Simulation summary

| formula | space group | case | theory | remark | result |
|---|---|---|---|---|---|
| eulytite (Bi4Si3O12) | - | neutral Bi vacancy, 38-atom cell | DFT-PBEsol | - | mean outward shift of the defect site's first shell of neighbours 0.279 Å; largest shift of a host atom 0.397 Å |
| Sc3AlO6 | R3, no. 146 | - | DFT-PBEsol | - | formation energy -3.47 eV/atom |
| δ-AuSn | P63/mmc, no. 194 | - | TPSS | doubtful | density of states within about 0.4 eV of the Fermi level 0.317 states/eV per atom |
| InGaNSb | R3m | - | DFT-PBE | - | density of states within about 0.4 eV of the Fermi level 0.231 states/eV per atom |